DFT results

HLE17 predicts that ZrSi2C3 (Imm2) has an orientationally averaged effective hole mass (harmonic average) of 0.869 m_e.